DFT results

gas-phase reaction Al(vinyl)Cl2 → AlCl2 + vinyl; ωB97M-V//PBE0-D3(BJ) (remark: not checked against measurements); bond dissociation enthalpy at 298 K 390.9 kJ/mol; G(products) − G(reactants) at 298 K and 1 bar 340 kJ/mol; G(products) − G(reactants) at 500 K and 1 bar 305 kJ/mol; G(products) − G(reactants) at 700 K and 1 bar 270 kJ/mol
the gas-phase reaction InMe2(NEtMe) → InMe(NEtMe) + Me; ωB97M-V//PBE0-D3(BJ) (remark: not checked against measurements); bond dissociation enthalpy at 298 K 270.6 kJ/mol; G(products) − G(reactants) at 298 K and 1 bar 228 kJ/mol; G(products) − G(reactants) at 500 K and 1 bar 196 kJ/mol; G(products) − G(reactants) at 700 K and 1 bar 165 kJ/mol
gas-phase reaction TaF5(NHMe2) → TaF5 + HNMe2; PBE0-D3(BJ) (remark: not checked against measurements); bond dissociation enthalpy at 298 K 136.7 kJ/mol; entropy of reaction, ΔS_rxn (T = 298 K, P = 1 bar) 166 J/(mol K)
the gas-phase reaction BiCl2(NMe2) → BiCl2 + NMe2; CCSD(T)//PBE0-D3(BJ) (remark: not checked against measurements); bond dissociation enthalpy at 298 K 195.4 kJ/mol